| Compound | Case | Theory | Result |
|---|---|---|---|
| the transition state of the gas-phase ligand exchange NbH3Cp2 + Al(CH3)3 → NbH3(CH3)Cp + Al(CH3)2Cp | singlet path, step 1 of 2 | ωB97X-D3(BJ) | Al-C distance (bond that the reaction forms) 2.35 Å; Al-C Mayer bond order (bond that the reaction forms) 0.43 |
| gas-phase protonolysis TS for Al(CH$_{3}$)$_{3}$ + HBr → Al(CH$_{3}$)$_{2}$Br + CH$_{4}$ | reaction path with spin multiplicity 1 | ωB97X-D3(BJ) | Al-C distance (breaking bond) 2.03 Å; Al-C Mayer bond order (breaking bond) 0.85; H-Br distance (breaking bond) 1.53 Å; H-Br Mayer bond order (breaking bond) 0.69; Al-Br distance (forming bond) 2.69 Å; Al-Br Mayer bond order (forming bond) 0.36 |